First-principles data

formula & symmetry & case & functional & remark & result \\
\hline
chalcopyrite BeGeN$_{2}$ & - & (100)-plane biaxial strain: +1.6%, cell clamped out of plane & r²SCAN & - & strain energy 6.500 meV atom⁻¹; average of the two in-plane principal stresses (tension taken as positive) 7.244 GPa \\
Zr$_{2}$HfSe$_{3}$Te$_{3}$ & Cm, monoclinic & - & r²SCAN & doubtful: it includes the strain energy of another functional's geometry & E$_{form}$ -1.29 eV atom⁻¹ \\
Al$_{2}$SrTe$_{4}$ & I422, tetragonal & (001)-plane biaxial strain: -2.25%, cell clamped out of plane & ωB97X & - & calculated bandgap energy 6.31 eV \\
Rb3AgF4 & Immm & - & PBEsol & - & E$_{form}$ -2.19 eV atom⁻¹ \\
GaRu$_{2}$Mn & R$\bar{3}$m, rhombohedral & - & N12 & - & DOS near E$_{F}$ (about ±0.4 eV) 0.487 states/eV per atom; largest atomic spin magnetic moment 2.372 μB \\
anticotunnite Li$_{2}$S & - & (100)-plane biaxial strain: -1.5% & mTASK & - & calculated direct gap E$_{g}$,dir 6.449 eV \\
PtK$_{2}$Se$_{2}$ & Cmc2$_{1}$, orthorhombic & - & TM & doubtful & harmonic mean of the directional hole effective masses 2.364 mₑ \\
AlZrSc & I4mm, tetragonal & - & HSE06 & - & E$_{form}$ -0.35 eV atom⁻¹ \\
ZnTeO4 & P2/c & at 4 GPa & PBEsol & - & frequency of the lowest Γ-point optical mode (negative values denote imaginary frequencies) 121.8 cm⁻¹ \\
CoFeMn$_{2}$Ba$_{2}$P$_{4}$ & C222, orthorhombic & - & PET-OMat-S (machine-learned potential) & - & E$_{form}$ -0.82 eV atom⁻¹ \\
Al$_{2}$Mg$_{2}$S$_{3}$Te$_{2}$ & P$\bar{3}$m1, trigonal & (0001)-plane biaxial strain: -1.6% & HSE06+D3 & without LO-TO splitting & highest Γ-point phonon frequency 583 cm⁻¹ \\
HgCdMg$_{2}$Se$_{4}$ & I$\bar{4}$2m, tetragonal & - & PBEsol & - & E$_{form}$ -0.79 eV atom⁻¹ \\